Task: estimate the RPBE result for nitrogen atom adsorbed on the clean (100) facet of TiC (coverage of 0.82 × 10¹⁴ cm⁻²) (remark: a bond of the surface opens).
Answer: shortest N-C bond length between adsorbate and surface 1.22 Å